1. Fe2PdPt in I-4m2: LDA (remark: doubtful: it includes the strain energy of another functional's geometry) energy of mixing from FePt and FePd in the I41/amd structure -10.64 meV/atom